First-principles data

We ran AM05 on NaLiHSiB3O8 in No. 14 and found that its bulk modulus is 51 GPa.

We ran revPBE on chalcopyrite zinc silicon arsenide and found that its lattice constant a is 5.710 Å and its lattice constant c is 11.111 Å. Measurements on it find a = 5.61, c = 10.88 Å (chalcopyrite, 298 K).

We ran GGA-PBE on lanthanum copper manganese sulfide (La4Cu6MnS10) in No. 2 and found that its lattice constant a is 6.625 Å, its lattice constant b is 7.312 Å, its lattice constant c is 8.845 Å, its cell angle α is 83.41 degrees, its cell angle β is 74.33 degrees and its cell angle γ is 89.71 degrees.

When BaGa4Se7 in Pc (on the r2SCAN+rVV10 structure) is calculated with G₀W₀@r2SCAN, the calculated band gap is 3.10 eV. In experiments on BaGa4Se7 (Pc), the band gap is 2.64 eV.

We ran BEEF-vdW on cesium indium telluride (CsInTe2) in No. 15 and found that its lattice constant a is 12.758 Å, its lattice constant b is 12.757 Å, its lattice constant c is 18.722 Å and its cell angle β is 99.77 degrees.

When spinel cobalt(II,III) oxide is calculated with revPBE+D3 (remark: D3 may have made this false; in its own antiferromagnetic order), the net magnetic moment is 0.00 μB per atom.

We ran revPBE on α-lithium iridate and found that its elastic constant C33 is 174 GPa, its elastic constant C44 is 42.2 GPa and its elastic constant C66 is 61.7 GPa.

We ran B3LYP on dolomite calcium magnesium carbonate (remark: of the electrons alone, at long wavelengths) and found that its refractive index is 1.60 and its birefringence is 0.164. Measurements on it find a refractive index of 1.6 (dolomite, average index) and a size of the birefringence of 0.179 (dolomite, single crystal, at 589 nm, maximum birefringence).